Q: What does HSE06 hybrid DFT give for MgZnNF (I41md)?
A: The volume per atom is 10.8 A^3/atom.